Computed values

1. MoSiC2 [#186], neutral H(i), 32-atom supercell, elemental reference states: SevenNet-0 (machine-learned potential) formation energy 0.4 eV
2. TiTaAlC [#186], neutral Ta(Ti), 32-atom supercell, elemental reference states: PBE formation energy 0.4 eV
3. RuCuAl4 [#166], neutral H(i), 24-atom supercell, elemental reference states: LAK (remark: doubtful: it includes the strain energy of another functional's geometry) formation energy 0.1 eV
4. LiCu3O2 [#166], neutral O(i), 24-atom supercell, elemental reference states: r²SCAN (remark: doubtful: it includes the strain energy of another functional's geometry) formation energy -0.2 eV
5. Ti3Se2O4 [#5], neutral O(i), 27-atom supercell, elemental reference states: PBEsol (remark: doubtful: it includes the strain energy of another functional's geometry) formation energy -2.9 eV
6. GeSi3C3Sn [#156], neutral Si(C) (site 3 of 3), 32-atom supercell, elemental reference states: PBEsol formation energy 1.4 eV
7. Sc3InGa2N6 [#8], neutral Vac(N) (site 2 of 6), 24-atom supercell, elemental reference states: PBE (remark: doubtful: it includes the strain energy of another functional's geometry) formation energy 1.8 eV
8. PdPTe [#8], neutral Te(Pd), 24-atom supercell, elemental reference states: LDA formation energy 1.2 eV
9. SnGe2SeTe2 [#156], neutral Vac(Te) (6-fold site), 24-atom supercell, elemental reference states: PET-MAD-S 1.6 (machine-learned potential) formation energy 1.6 eV
10. Ga5ScN6 [R3], neutral O interstitial, 24-atom cell, from the pure elements: PBEsol formation energy 0.6 eV
11. Ti3Co3Ge2Si [#143], neutral Vac(Ge) (next to 3 Co and 6 Ti), 27-atom supercell, elemental reference states: r²SCAN formation energy 3.1 eV
12. Ti2NbMoN4 [#156], neutral Nb(Ti) (site 1 of 2), 32-atom supercell, elemental reference states: PET-OMat-S (machine-learned potential) formation energy 0.8 eV
13. CoAgSi4 [#166], neutral Ag(i), 24-atom supercell, elemental reference states: PBE (remark: doubtful: it includes the strain energy of another functional's geometry) formation energy 0.8 eV
14. Mg2SnGeO6 [#146], neutral Sn(Mg) (site 2 of 2), 40-atom supercell, elemental reference states: revTPSS (remark: doubtful: it includes the strain energy of another functional's geometry) formation energy 5.9 eV
15. SnWS2TeSe [#156], neutral Te(Se), 24-atom supercell, elemental reference states: rVV10 formation energy 0.5 eV
16. Sr2TiNbO6 [#123], neutral Vac(O) (next to 2 Ti), 30-atom supercell, elemental reference states: MACE-MPA-0 (machine-learned potential) formation energy 5.7 eV